ScCuSe2 (space group C2/m, #12) was studied in r2SCAN, where its r2SCAN gap without the coupling equals 0.77 eV.